DFT results

PBEsol0 predicts that CuPt-type In$_{0.5}$Ga$_{0.5}$As has a calculated bandgap energy of 1.05 eV. Measurements on In0.5Ga0.5As (alloy, F-43m) find a band gap of 0.72 eV (polycrystal, 300 K, direct, n = 5e16 to 2.5e18 cm-3, photoconductivity).

DFT-PBEsol gives NbO2 in I41/amd (-1.5% biaxial strain in the (110) plane, other dimensions held) a calculated bandgap energy of 0.00 eV. As measured, unstrained NbO2 (I41/a) has a band gap of 0.88 eV.

SCAN predicts that TiSb (titanium monoantimonide) in Fm$\bar{3}$m has a calculated bandgap energy of 0.00 eV.

DFT-PBE gives B2 LiMg in Pm$\bar{3}$m a calculated bandgap energy of 0.00 eV.

HSEsol predicts that cadmium indium tin oxide (CdIn$_{2}$SnO$_{6}$) in P$\bar{6}$m2 has a calculated bandgap energy of 0.00 eV.

PBE0@PBE predicts that Tl$_{2}$SnCl$_{6}$ (thallium hexachlorostannate) in Fm$\bar{3}$m has a calculated bandgap energy of 4.40 eV.

optB88-vdW gives ScInO3 in R3c (-3% biaxial strain in the (0001) plane) a calculated bandgap energy of 2.86 eV.

DFT-PBEsol gives titanium niobium vanadium nitride (Ti$_{2}$NbVN$_{4}$) in C2/m ((100) biaxial strain, ε = -0.8%) a calculated bandgap energy of 0.00 eV.

DFT-HSE06 predicts that TlGa3AlAs5 in R3m (on the lattice of TlGa3AlP5) has a calculated bandgap energy of 0.95 eV.

DFT-PBE predicts that ordered Zr$_{0.75}$Hf$_{0.25}$O$_{2}$ in Amm2 ((001) biaxial strain, ε = +0.75%) has a calculated bandgap energy of 4.02 eV.

DFT (LDA) predicts that Li2GaAlO4 in C2/m has a calculated bandgap energy of 5.09 eV.

HSE06@PBE gives Al$_{6}$As$_{2}$PSb$_{3}$ in Cm (under +0.75% shear between [100] and [010]) a calculated bandgap energy of 1.06 eV.

r²SCAN+rVV10 gives Mo2SSeTe2 in P3m1 (-1% biaxial strain in the (0001) plane) a calculated bandgap energy of 0.20 eV.

PBE+D3(BJ) predicts that NbMo2TaS8 in Imm2 has a calculated bandgap energy of 0.00 eV.

DFT-PBE gives platinum palladium nickel germanide (PtPd$_{2}$NiGe$_{4}$) in Pm ((001) in-plane biaxial strain of -2.25%, no out-of-plane cell relaxation) a calculated bandgap energy of 0.00 eV.

HSE06@PBE predicts that LuO$_{7}$Si$_{2}$Y in C2 ((001) in-plane biaxial strain of +1.6%, no out-of-plane cell relaxation) has a calculated bandgap energy of 6.31 eV.